Within DFT (LDA), Na2TlInCl4 (P2/m, #10) (on the lattice of Na2TlInBr4) is found to have a calculated smallest direct gap of 2.911 eV. Within DFT-PBEsol, KNa2Sb (Fm-3m) (-0.8% biaxial strain in the (001) plane) is found to have a lowest optical phonon at the zone centre (negative if imaginary) of 90.13 cm⁻¹, a mean lattice thermal conductivity at 300 K of 1.296 W/(m K), a lattice thermal conductivity across the c axis at 300 K of 1.290 W/(m K), a lattice thermal conductivity along the c axis at 300 K of 1.310 W/(m K) and a mean lattice thermal conductivity at 300 K with a single isotope of each element of 1.298 W/(m K). BaPbC4N4S4 (C2, #5) was studied in DFT (r2SCAN), where its static permittivity equals 17.8. Ca3Mg4Ag2La3 (Imm2, #44) was studied in PET-OMAD-S (machine-learned potential), where its transverse speed of sound in a polycrystal equals 2.052 km/s and its elastic Debye temperature equals 223.2 K. Within DFT (r2SCAN), Cr3Si-type Ti3Pt (+1.5% shear strain between [001] and [110]) is found to have a mean distance to the nearest neighbour of 2.581 Å, a shortest distance from Ti to its first shell of neighbours of 2.511 Å and a longest distance from Ti to its first shell of neighbours of 3.092 Å. Within PET-OMat-S+D3(BJ) (machine-learned potential), cubic double perovskite Sr2AlTaO6 (+3% biaxial strain in the (110) plane) is found to have a volume of 12.4 Å³/atom. Within hybrid DFT (HSE06), GaAsS4 (I-4, #82) (remark: doubtful: it includes the strain energy of another functional's geometry) is found to have an energy of formation of -0.34 eV/atom. Ti3Mn2Fe (P4/mmm, #123) was studied in DFT-PBEsol, where its elastic constant C13 equals 108.1 GPa, its elastic constant C33 equals 350.5 GPa, its elastic constant C44 equals 58.74 GPa, its largest spin moment on one atom equals 0.720 μB, its Poisson's ratio (Hill average) equals 0.318 and its longitudinal speed of sound in a polycrystal equals 6.582 km/s.